Simulation summary

Crystal; Space group; Functional; Remark; Cell volume per atom [Å³/atom]
MnGe₃Se₃Te; P4/mmm; MACE-MPA-0 (machine-learned potential); not the ground state; 23.0